Formula  Symmetry  System  Method  N(E) within ~0.4 eV of EF [states/eV per atom]
gamma′-AlCu₃  -  Ga-on-Cu substitution (Ga_Cu) (site 1 of 2), 1 in 24  r²SCAN  0.287
V₃Ti₄C₃N₄  R3m  Sn-on-Ti substitution (Sn_Ti) (site 1 of 4), 25% Sn  r²SCAN  0.447
PdMgSrSi₂  I4̄m2  -  GGA-PBEsol  0.346
InSc₃N₂  P6₃/mmc  P-on-N substitution (P_N), 25% P  AM05  0.376